First-principles data

DFT (PBEsol) predicts that Al substituting for Co in TiCo [Pm-3m] (1 in 16) has a lattice parameter along the a axis of 2.954 Å, an average distance from the dopant site to its 8 nearest neighbors of 2.638 Å and a relative change in volume per atom of 1.436 %.
r2SCAN meta-GGA predicts that Fe4Co5Ni7 [P2/m] has a lattice parameter along the a axis of 5.035 Å, a lattice constant b of 4.987 Å and a c-axis lattice parameter of 6.940 Å.
r2SCAN meta-GGA predicts that the V-Ir compound V7Ir [I4/mmm] has a lattice parameter along the a axis of 4.209 Å and a c-axis lattice parameter of 11.92 Å.
r2SCAN meta-GGA gives Ti substituting for Sc (site 2 of 2) in Sc3ZrPd12 [P4/mmm] (1 in 6) a lattice parameter along the a axis of 3.971 Å, a c-axis lattice parameter of 15.86 Å, an average distance from the dopant site to its 12 nearest neighbors of 2.775 Å and a relative change in volume per atom of -0.772 %.
HSE06 hybrid DFT predicts that barium indium tin hydride (BaInSnH) [P3m1] has a lattice parameter along the a axis of 4.770 Å and a c-axis lattice parameter of 5.430 Å.
r2SCAN meta-GGA gives a K-on-Ba substitution (KBa) in Ba-Ca-Ir compound BaCa3Ir [R-3m] (1 out of 7) a lattice parameter along the a axis of 8.040 Å, a c-axis lattice parameter of 9.846 Å, an average distance from the dopant site to its 12 nearest neighbors of 4.007 Å and a relative change in volume per atom of 0.111 %.
DFT (PBEsol) gives a Pd-on-Ni substitution (PdNi) (site 1 of 4) in Ir-Pt-Ni compound IrPt4Ni7 [P-3m1] (with 14.3% palladium) a lattice parameter along the a axis of 2.662 Å, a c-axis lattice parameter of 25.14 Å, an average distance from the dopant site to its 12 nearest neighbors of 2.735 Å and a relative change in volume per atom of 2.477 %.
r2SCAN meta-GGA gives lanthanum iridium rhodium germanide (La2Ir4RhGe3) [P-4m2] a lattice parameter along the a axis of 4.249 Å and a c-axis lattice parameter of 10.35 Å.